DFT results

- wurtzite gallium(III) nitride (space group P6_3mc), indium on the gallium site adjacent to a nitrogen vacancy defect (In_Ga–v_N), charge +2, spin 1/2, about Cs symmetry, nucleus: Ga with 4 N at 1.92 to 1.95 Å, 3.22 Å from the atom with the most spin: r2SCAN on HSE06 geometries (remark: rough, as it's sensitive to the k-mesh; the isotropic part lacks core polarization; in a test radical the isotropic part was over 25% off the all-electron value) isotropic hyperfine parameter a(⁶⁹Ga) 23.2 MHz, dipolar hyperfine coupling T(⁶⁹Ga) (A∥ = A_iso + 2T) 0.92 MHz
- β-Ga2O3 (space group C2/m), S on O's site next to a vacancy of O, charge +1, spin 1/2, on the O site with 3 Ga at a mean 1.91 Å and the O site with 3 Ga at a mean 1.91 Å, about C1 symmetry, nucleus: Ga with 3 O at 1.85 to 1.89 Å, with the most spin: DD-PBE0 on HSE06 geometries (remark: this charge is never the stable one; the isotropic part lacks core polarization) isotropic hyperfine parameter a(⁶⁹Ga) 2140 MHz, dipolar hyperfine coupling T(⁶⁹Ga) (A∥ = A_iso + 2T) 64.1 MHz